Calculations on hexagonal Nb3AsTe3 (space group P6_3/m, No. 176) with r2SCAN+rVV10 yield a volume of 24.0 Å³ per atom.

Calculations on orthorhombic ZrTcZn (space group Cmcm, No. 63) with DFT-PBE yield a density of 8.13 g/cm³, an energy above competing phases of 176 meV/atom, a cohesive energy of 4.88 eV/atom and a states at Fermi level of 0.93 per eV per atom.

Calculations on monoclinic CaLa2S4 (space group Cc, No. 9) with r2SCAN+rVV10 yield a computed least direct gap of 2.39 eV. In experiments on CaLa2S4 (Th3P4 type, I-43d), the band gap is 2.7 eV (powder).

With hybrid DFT (HSE06), we obtain for scheelite-type SrZnF4 a computed band gap of 7.61 eV.

With r2SCAN+D4, we obtain for HfAsNBr2 (space group P21/m) a density of 5.75 g/cm³ and an energy above competing phases of 57 meV/atom.

Calculations on monoclinic Ga2SiO5 (space group P2_1/m, No. 11) with DFT (r2SCAN) yield a volume of 10.5 Å³ per atom.

With DFT-PBEsol, we obtain for hexagonal CsYHg4 (space group P6/mmm, No. 191) a phonon-limited resistivity at 300 K along the best direction of 59.09 μΩ cm, a ratio of the highest to the lowest resistivity by direction of 5.68, a phonon-limited resistivity at 77 K by Ziman's formula of 19.00 μΩ cm, a rise of the phonon-limited resistivity with temperature at 300 K of 0.34 % per K, a Drude lifetime of the electrons at 300 K of 6.2 fs and a plasma energy in PBEsol of 3.12 eV.

With DFT (r2SCAN), we obtain for orthorhombic LiSbS2 (space group Fdd2, No. 43) an energy of formation of -0.76 eV per atom.